Computed values

Within a mean-field microkinetic model on rev-vdW-DF2 (worse than guessing on published processes), the thermal ALD process for CoSi2 with CoCl2 as the first precursor and SiH3N(CH3)2 as the second reactant on Si-terminated CoSi2(111) (doses: 10 Pa for 2 s then 100 Pa for 10 s, with 5 s purges) (remark: this model missed its lab check; growth from the precursor alone may be false; some by-products' volatility is assumed; saturation is unsure, as dense layers rebuild the surface; unlimited, CVD-like growth from an endless supply of gas, with solid C favoured; the amount may depend on the film's assumed reach) is found to have a net Co growth per cycle (400 °C) of 60 atoms/nm² and a net Si growth per cycle (400 °C) of 120 atoms/nm².

CoSi thermal ALD with alternating Co(CH2CHCH2)(CO)3 and SiH3Cl pulses, Co(CH2CHCH2)(CO)3 first, on CoSi(100) with mixed Co–Si termination (doses: 10 Pa for 2 s then 100 Pa for 10 s, with 5 s purges) was studied in a mean-field microkinetic model on RPBE//rev-vdW-DF2 (worse than guessing on published processes) (remark: this model missed its lab check; growth from the precursor alone may be false; the model has no sink for the precursor's carbon, so any that stays limits growth; no growth of CoSi, with solid SiC favoured; that may be false, as this functional puts deposition too far uphill), where its net Co growth per cycle (200 °C) equals 0.10 atoms/nm² and its net Si growth per cycle (200 °C) equals 0.21 atoms/nm².

Co growth on Co(0001) by thermal ALD, half-cycle A: CoCl2, half-cycle B: NH3 (doses: 10 Pa for 2 s then 100 Pa for 10 s, with 5 s purges) was studied in a mean-field microkinetic model on rev-vdW-DF2 (worse than guessing on published processes) (remark: this model missed its lab check; depends on steps whose barriers are unknown; growth may be false or begin too cold, as the functionals may put it too far downhill; no growth of Co, with solid CoCl2 favoured; that may be false, as this functional puts deposition too far uphill; growth may be false, as a reactant would probably just condense), where its net Co growth per cycle (200 °C) equals 0.00 atoms/nm².